tetragonal chromium niobate (CrNbO4) [I4_1md] by r²SCAN → calculated band gap on the k-point mesh, which may exceed the true gap (0 if below 0.1 eV) 1.63 eV
Sc2FeNiO6 [P21/c] by r²SCAN → calculated band gap on the k-point mesh, which may exceed the true gap (0 if below 0.1 eV) 0.49 eV
monoclinic Cs2 Fe2 Li4 O5 [P2_1/c] by PBE+U → calculated band gap on the k-point mesh, which may exceed the true gap (0 if below 0.1 eV) 2.36 eV
trigonal Cu1 O8 V3 Y1 [P3m1] by r²SCAN → calculated band gap on the k-point mesh, which may exceed the true gap (0 if below 0.1 eV) 0.42 eV
orthorhombic Cr2 Cu1 Mn2 O8 [Cmce] by r²SCAN → calculated band gap on the k-point mesh, which may exceed the true gap (0 if below 0.1 eV) 0.00 eV
monoclinic Co1 F6 Na2 Ni1 [C2] by PBE+U → calculated band gap on the k-point mesh, which may exceed the true gap (0 if below 0.1 eV) 3.03 eV
tetragonal Fe2 Pb3 Tm12 [I4/mmm] by GGA-PBE (remark: 4f levels left out) → calculated band gap on the k-point mesh, which may exceed the true gap (0 if below 0.1 eV) 0.00 eV
La4Mn3O12 [R-3] by r²SCAN → calculated band gap on the k-point mesh, which may exceed the true gap (0 if below 0.1 eV) 1.28 eV